When a Zn atom (bonded to 4 O; 3.60 Å from the defect) at an O vacancy holding two H (charge 0; as two H on metals; the missing O was bonded to 2 In and 1 Zn; nearest metals In at 2.0 Å, Zn at 2.1 Å, In at 2.1 Å, Zn at 3.6 Å and Zn at 3.6 Å) in amorphous InGaZnO4 of low density (5.53 g/cm³) is calculated with LAK on r²SCAN geometries (remark: such values missed their lab check; a learned potential made the glass), the QCC C_Q for Zn-67 is -20.6 MHz.